{"formula": "BiAsO4", "sg": "I41/a", "case": "(001)-oriented surface, 8.9 Å film", "xc": "RPBE", "remark": "doubtful: it includes the strain energy of another functional's geometry", "surface energy σ [J m-2]": 0.26}
{"formula": "HgCdTe2", "sg": "P3m1", "case": "(11-20)-oriented surface, 9.4 Å film", "xc": "MACE-MPA-0 (machine-learned potential)", "surface energy σ [J m-2]": 0.10}
{"formula": "B1 NaCl", "case": "(001)-oriented surface, 5.6 Å film", "expt.": "surface energy 0.3 J/m² ((001) face, extrapolated to 0 K, cleavage or contact angle)", "xc": "DFT-PBE", "surface energy σ [J m-2]": 0.14}
{"formula": "Al2CuAu", "sg": "P21/m", "case": "(001)-oriented surface, 12.6 Å film", "xc": "DFT (LDA)", "remark": "doubtful: it includes the strain energy of another functional's geometry", "surface energy σ [J m-2]": 1.95}
{"formula": "CuPt-type GaInAs2", "case": "(11-20)-oriented surface, 6.2 Å film", "xc": "MACE-MPA-0 (machine-learned potential)", "surface energy σ [J m-2]": 0.48}
{"formula": "TaHfN2", "sg": "P-6m2", "case": "(11-20)-oriented surface, 6.0 Å film", "xc": "DFT-r2SCAN", "remark": "doubtful: it includes the strain energy of another functional's geometry", "surface energy σ [J m-2]": 2.48}
{"formula": "MnCrTe2", "sg": "R3m", "case": "(11-20)-oriented surface, 4.4 Å film", "xc": "DFT-PBE", "surface energy σ [J m-2]": 0.27}
{"formula": "L12 Pd3Fe", "case": "(111)-oriented surface, 6.7 Å film", "xc": "PET-OMat-S (machine-learned potential)", "surface energy σ [J m-2]": 1.46}